DFT results

- α-AlF$_{3}$(01$\bar{1}$2), six-coordinated site, ligand transfer F* + B(CH3)3 → CH3* + BF(CH3)2, which hands CH3 to a top Al atom (originally bonded to 6 F), periodic surface cell, 1.92 nm² in area: rev-vdW-DF2//r2SCAN+rVV10 (remark: not checked against measurements) lowest bound-state energy found, referenced to the separated reactants -0.78 eV, ΔE$_{r}$ from the lowest-energy bound state found to the separated products 1.21 eV